Simulation summary

Crystal & Space group & Case & Theory & Remark & Result \\
\hline
In(OH)₂(H₂O)–SbH₂ + H2O (aqueous In–Sb cleavage, InSb cluster model) & - & extra explicit H2O: 3, medium: pure water, reaction: hydrolysis & r²SCAN-D4/SMD//B3LYP-D4 & this method missed its lab check; no saddle was found, so a constrained structure stands in for it; includes the metal's uptake of water; the metal may hold too few waters & Gibbs energy of the second transition state relative to the separated reactants (In-Sb breaks, 25 °C) 65.7 kJ/mol \\
zinc-blende AlAs & - & O incorporated on the As sublattice, 1E20 defects/cm3 of charge +1, O relaxes away from the ideal site, phonon scattering by carriers not included & HSE06 (partly with r²SCAN force constants) + T-matrix and Boltzmann transport & the same calculation in r2SCAN missed its lab check on dopants that give free carriers; the defect's scattering is probably a little low & lattice thermal conductivity at 300 K (free paths limited by boundaries to 20 nm) 6.26 W/(m K); lattice thermal conductivity at 300 K (free paths limited by boundaries to 100 nm) 12.0 W/(m K); lattice thermal conductivity at 300 K (free paths limited by boundaries to 1000 nm) 21.0 W/(m K) \\
zinc-blende GaAs & #216 & K incorporated on the Ga sublattice, charge state -2, K relaxed off-center & DFT (r2SCAN) & rough, as an atom is too loosely held to be harmonic & stretching force constant between K and As (the nearest As among the neighbors of K and of its starting site) 4.2 eV/Å²; stretching force constant between K and As (the 2nd to 4th nearest As among the neighbors of K and of its starting site) 3.5 eV/Å² \\
α-cristobalite SiO₂(101) surface with 4.9 single silanol groups per nm² & - & band of the O-H stretch of weakly hydrogen-bonded OH bonded to Si (one mode per cell) at the reacting site before the step O-HfCl3* + H2S → O-HfCl2(SH)* + HCl (earlier: HfCl4 binds at O-H and loses Cl as HCl), in-plane cell area of 1.6 nm² & r²SCAN+rVV10 & not checked against measurements & infrared intensity (per cell, field normal to the surface) 110 km/mol \\